Calculated properties

When MgTb (Pm-3m) is calculated with PBEsol+SOC, the magnetization M is 3.05 Bohr magnetons per atom. We ran r²SCAN+SOC on Nb$_{4}$Ru$_{4}$C$_{3}$N (I4mm) and found that its calculated band gap is 0.00 eV. We ran MS1 on a neutral nitrogen monovacancy (next to 4 In and 2 Sc) in ordered Sc$_{0.5}$In$_{0.5}$N (C2/c) (calculated in a cell of 32 atoms) and found that its calculated largest energy gap near the Fermi level is 0.447 eV and its calculated gap between the highest occupied and lowest unoccupied levels is 0.000 eV. We ran PBEsol+DMFT on the (101) face of MnFe$_{2}$F$_{8}$ (I-42m) (8.7 Å slab) (remark: not the ground state) and found that its largest local d moment surviving at long times in the paramagnet is 4.908 μB and its maximum short-time (τ = 0) d-shell moment is 4.917 μB. Experiment gives VSe2 (P-3m1) a = 3.35, c = 6.12 Å (1T). When 1T-VSe$_{2}$ is calculated with rVV10, the lattice constant a is 3.416 Å and the c lattice constant is 6.176 Å. When VMo (Fd-3m) is calculated with PET-OMat-S (machine-learned potential), the ΔE$_{f}$ is -0.10 eV/atom. When a substitutional phosphorus impurity at the tellurium site (site 1 of 6) in TiMo$_{3}$Se$_{2}$Te$_{6}$ (P3m1) (sublattice concentration 1/18) is calculated with r²SCAN+rVV10, the energy of substitution is 0.54 eV. When a substitutional platinum impurity at the selenium site (site 2 of 2) in GaSe (P-6m2) (sublattice concentration 1/16) is calculated with PET-OMat-S (machine-learned potential) (remark: doubtful: it includes the strain energy of another functional's geometry), the energy of substitution is 1.74 eV. We ran HSE06 hybrid DFT on a neutral Sn vacancy (site 3 of 4) in AuCu5Sn4Bi2 (P3m1) (36-atom cell) and found that its density of states N(E) averaged over approximately E$_{F}$ ± 0.4 eV is 0.320 states/eV per atom. When the (11-20) face of Hf$_{3}$Co$_{2}$NiSi$_{3}$ (P3m1) (7.9 Å slab) is calculated with BEEF-vdW (remark: doubtful: it includes the strain energy of another functional's geometry), the surface energy γ is 1.84 J/m2. When the (110) surface of Nb4Mn5Al (P4/mmm) (4.3 Å film) is calculated with HSE06 hybrid DFT (remark: doubtful: it includes the strain energy of another functional's geometry), the surface energy γ is 1.39 J/m2. We ran r2SCAN meta-GGA on the (001) face of HgCd$_{2}$ (I4/mmm) (13.0 Å slab) and found that its surface energy γ is 0.80 J/m2. We ran rVV10 on a sheet of Pt$_{3}$TeS$_{2}$Se$_{3}$ (Cm) (3-layer stack) and found that its calculated band gap is 0.17 eV. We ran DFT (PBEsol) on TiCoAgAl (P4mm) and found that its c$_{13}$ is 124.3 GPa, its c$_{33}$ is 182.2 GPa, its c$_{44}$ is 83.21 GPa, its Poisson's ratio (Voigt–Reuss–Hill average) is 0.331, its longitudinal sound speed in the polycrystalline material is 5.535 km/s and its v$_{t}$ (polycrystal) is 2.784 km/s. When a neutral cadmium self-interstitial in Cd$_{2}$In$_{2}$O$_{5}$ (R3m) (calculated in a cell of 36 atoms) is calculated with HSE06 hybrid DFT, the calculated largest energy gap near the Fermi level is 1.098 eV and the calculated gap between the highest occupied and lowest unoccupied levels is 0.000 eV. When the (11-20) surface of CuGeAsS (R3m) (7.6 Å film) is calculated with r²SCAN+SOC, the calculated direct gap E$_{g}$,dir is 0.796 eV. When a substitutional antimony impurity at the selenium site (4-fold site) in Rb$_{2}$ThAg$_{2}$Se$_{4}$ (C2/m) (12.5% Sb doping) is calculated with HSE06 hybrid DFT (remark: doubtful), the calculated largest energy gap near the Fermi level is 0.991 eV, the net spin magnetisation per cell is 0.000 μB and the largest local spin magnetic moment μ$_{spin}$ is 0.000 μB. When the (10-10) face of BaTiV$_{2}$O$_{8}$ (P-3m1) (9.5 Å slab) is calculated with GW (G0W0 from r²SCAN), the calculated band gap is 5.66 eV. We ran SCAN on a neutral oxygen interstitial defect in Al$_{7}$As$_{5}$Sb$_{2}$ (I-4m2) (28-atom host supercell, chemical potentials taken from the elemental phases) (remark: doubtful: it includes the strain energy of another functional's geometry) and found that its formation enthalpy is -2.35 eV. When the (001) surface of SrOsO3 (C2/m) (4.1 Å film) is calculated with HSE06 hybrid DFT, the calculated band gap is 0.77 eV. When ordered GaP$_{0.75}$As$_{0.125}$Sb$_{0.125}$ (Amm2) is calculated with GFN1-xTB (tight binding), the incompressibility is 66 GPa. We ran r2SCAN meta-GGA on ordered Mg$_{0.25}$Cd$_{0.5}$Zn$_{0.25}$Te$_{0.75}$S$_{0.25}$ (Cm) and found that its ΔE$_{f}$ is -0.74 eV/atom. When TiTa$_{3}$Nb$_{2}$C$_{3}$ (P3m1) is calculated with optB88-vdW, the density of states N(E) averaged over approximately E$_{F}$ ± 0.4 eV is 0.526 states/eV per atom. We ran DFT-LDA on V6RhGa (Pm-3) and found that its density of states N(E) averaged over approximately E$_{F}$ ± 0.4 eV is 1.148 states/eV per atom.